DFT results

Compound  Symmetry  Case  Functional  Remark  Result
HfPtS4  P2/m  -  DFT-HSE06  -  calculated band gap 1.4 eV
matlockite-type BaFCl  P4/nmm, #129  -  AM05  -  calculated band gap 5.4 eV
S  P3221  at 4.5 GPa  revPBE+D3  -  hole effective mass (harmonic mean over directions) 0.412 mₑ
hexagonal NbC  P6̄m2, #187  in the unit cell of NbN  DFT-PBE  -  DOS within ~0.2 eV of EF 0.731 states/eV per atom; average vF 4.061 10⁵ m/s
HfGeZr2Se8  P-42m  -  PBE0@PBE  -  calculated band gap 1.5 eV
Cu2O3  Pn-3m  -  DFT-PBEsol  -  DOS within ~0.2 eV of EF 0.842 states/eV per atom
SnO  -  2D slab  DFT (LDA)  -  formation energy from the elements -1.4 eV/atom
orthorhombic RhAl₅  Amm2, #38  -1.5% axial strain in the [010] direction  MACE-MPA-0 (machine-learned potential)  -  strain energy 1.197 meV per atom; uniaxial stress (tension positive) -1.773 GPa
tetragonal TlGaBi₂  P4/mmm, #123  -  DFT-r2SCAN  -  DOS within ~0.2 eV of EF 0.414 states/eV per atom
cubic Zr₆NiZn  Pm3̄, #200  +1.6% axial strain in the [111] direction  PET-MAD-S 1.6 (machine-learned potential)  -  average volume per atom 20 Å³ per atom
AuCu2  Fd-3m  on the lattice of MgCu2  PET-OMat-S (machine-learned potential)  without LO-TO splitting  maximum zone-center phonon frequency (no LO-TO splitting) 300 1/cm
BiSb₅Se₉  -  2D slab, +2.4% in-plane uniaxial strain perpendicular to the shortest lattice vector, other dimensions fixed  WC  -  electron effective mass 0.11 mₑ